DFT results

The band of the rock of CH3 bonded to Si (the highest in wavenumber of 3 such; 3 modes per cell) at the reacting site after the step O-H* + SiMe3(OEt) → O-SiMe3* + EtOH on a-SiO₂ surface at a coverage of 4.1 OH/nm² (supercell cross-section 1.5 nm²) was studied in r2SCAN+rVV10 (remark: not checked against measurements; one small patch, and a learned potential made the glass; the product may have lower forms), where its integrated IR absorption intensity per cell, polarised along the surface normal equals 79 km/mol.

The band of the skeletal bend at N bonded to two C and Hf (mixed with the skeletal bend at Hf bonded to four N and Si; one mode per cell) at the reacting site after the step Hf(NEtMe)4 → Hf(NEtMe)3* + NEtMe* on pristine (0001) face of beta-Si₃N₄ (supercell cross-section 1.5 nm²) was studied in rev-vdW-DF2 (remark: not checked against measurements; the product may have lower forms), where its integrated IR absorption intensity per cell, polarised along the surface normal equals 0.0 km/mol.

Within r2SCAN+rVV10, the band of the Si-H stretch of SiH2 bonded to C and Ge (2 modes per cell) at the reacting site after the step SiH3CH3(g) → SiH2CH3* + H* (at the two atoms of one dimer (bare Ge and bare Ge)) on otherwise H-covered Si(001)-2×1 (2.4 nm² cell) (remark: not checked against measurements; this method's intensities are noisy on Si and Ge, and weak ones by twofold or more; the product may have lower forms) is found to have an integrated IR absorption intensity per cell, polarised along the surface normal of 33 km/mol.

Within GGA-PBEsol, the band of the scissor of CH2 bonded to C and N (mixed with the antisymmetric deformation of CH3 bonded to C; 3 modes per cell) at the reacting site after the step Ge-H* + Hf(NEtMe)4 → Ge-Hf(NEtMe)3* + HNEtMe on H-terminated Ge(100)-(2×1) (one H per dimer atom) (supercell cross-section 1.3 nm²) (remark: not checked against measurements; the product may have lower forms; rough, from few k-points) is found to have a per-cell infrared absorption intensity summed over x and y in the surface plane of 75 km/mol.

Within rev-vdW-DF2, the band of the O-H stretch of OH bonded to two Al (the 3rd highest in wavenumber of 3 such; one mode per cell) on a-Al₂O₃ surface at a coverage of 7.2 OH/nm² (supercell cross-section 1.1 nm²) (remark: not checked against measurements; one small patch, and a learned potential made the glass) is found to have an integrated IR absorption intensity per cell, polarised along the surface normal of 75 km/mol.

The band of the bend of SiH bonded to Ge and two Si (mixed with the bend of SiH bonded to two Ge and Si; 2 modes per cell) on H/Si₀.₅Ge₀.₅(100)-(2×1) with two H per dimer (one on each atom) (supercell cross-section 1.2 nm²) was studied in rev-vdW-DF2 (remark: not checked against measurements; one random arrangement of the alloy), where its integrated IR absorption intensity per cell, polarised along the surface normal equals 0.0 km/mol.

The band of the umbrella of CH3 bonded to Si (3 modes per cell) at the reacting site after the step SiMe3(NMe2) → SiMe3* + NMe2* on adsorbate-free (1̄11) face of monoclinic-phase HfO₂ (supercell cross-section 1.3 nm²) was studied in GGA-PBEsol (remark: not checked against measurements; the product may have lower forms), where its integrated IR absorption intensity per cell, polarised along the surface normal equals 16 km/mol.

The band of the umbrella of GeH3 bonded to Si (2 modes per cell) at the reacting site after the step Ge2H6(g) → GeH3* + GeH3* (at the two atoms of one dimer (bare Si and bare Si)) on 2×1-reconstructed (001) face of Si₀.₂₅Ge₀.₇₅ otherwise covered with hydrogen (supercell cross-section 2.5 nm²) was studied in r2SCAN+rVV10 (remark: not checked against measurements; this method's intensities are noisy on Si and Ge, and weak ones by twofold or more; the product may have lower forms), where its integrated IR absorption intensity per cell, polarised along the surface normal equals 150 km/mol.

The band of the symmetric Ru-F stretch of F bonded to three Ru (one mode per cell) at the reacting site after the step MoF6 → MoF5* + F* on bare ruthenium (0001) substrate (supercell cross-section 1.0 nm²) was studied in rev-vdW-DF2 (remark: not checked against measurements; the product may have lower forms), where its integrated IR absorption intensity per cell, polarised along the surface normal equals 0.8 km/mol.

Within rev-vdW-DF2, the band of the antisymmetric N-H stretch of weakly hydrogen-bonded NH2 bonded to Ga (6 modes per cell) on GaN(10-10), with one NH2 on each top Ga and one H on each top N (1.0 nm² cell) (remark: not checked against measurements) is found to have an integrated IR absorption intensity per cell, polarised along the surface normal of 0.2 km/mol.

Within rev-vdW-DF2, the band of the antisymmetric C-H stretch of CH3 bonded to N (the higher in wavenumber of 2 such; 3 modes per cell) at the reacting site after the step N-H* + Hf(NMe2)4 → N-Hf(NMe2)3* + HNMe2 on AlN(101̄0) with NH₂ and H coadsorbed one per site on all first-layer Al and N atoms respectively (supercell cross-section 0.9 nm²) (remark: not checked against measurements; the product may have lower forms) is found to have an integrated IR absorption intensity per cell, polarised along the surface normal of 21 km/mol.